Compound, Space group, Case, Functional, Result
SnGeSSe, #26, uniaxial strain ε = +1.5% along [001], rev-vdW-DF2, cell length a 3.955 Å; unit-cell parameter b 4.306 Å; lattice parameter c 11.36 Å; ρ 5.190 g/cm^3; mean nearest-neighbour (NN) spacing 2.535 Å; minimum distance from Sn to its nearest neighbors 2.697 Å
Ir3Cu4Al5, Cmm2, -, GGA-PBEsol, V/N 13.6 Å³ per atom